Simulation summary

compound; space group; case; theory; result; expt.
CuAu-I Ga0.5Al0.5As; -; pressurized to 2 GPa; DFT (r2SCAN); "lowest ω_opt(Γ) (< 0 if imaginary) 89.35 1/cm; orientation-averaged phonon thermal conductivity at room temperature 47.88 W/m·K; κ_L perpendicular to c at room temperature 49.57 W/m·K; average κ_L at room temperature (isotopically pure) 48.74 W/m·K"; Ga0.5Al0.5As (alloy, F-43m) at ambient pressure: thermal conductivity 11 W/(m K) (alloy)
TaPt2; Cmcm; applied [001]–[100] shear of +4.5%; DFT (r2SCAN); lowest ω_opt(Γ) (< 0 if imaginary) 50.21 1/cm; -